First-principles data

compound; space group; system; theory; separation of the neighboring tantalum atoms pulled apart most when sheared to 0% strain [Å]; separation of the neighboring tantalum atoms pulled apart most when sheared to 1.4% strain [Å]; separation of the neighboring tantalum atoms pulled apart most when sheared to 3.5% strain [Å]; separation of the neighboring tantalum atoms pulled apart most when sheared to 7% strain [Å]; separation of the neighboring tantalum atoms pulled apart most when sheared to 10.5% strain [Å]; separation of the neighboring tantalum atoms pulled apart most when sheared to 14% strain [Å]
Ta (tantalum); Im-3m; (112)[-1-11] shear with a fixed superimposed hydrostatic pressure of 4 GPa, other stresses relaxed to their hydrostatic values, stress and strain in excess of the hydrostatic preload; r2SCAN; 3.282; 3.306; 3.343; 3.403; 3.465; 3.518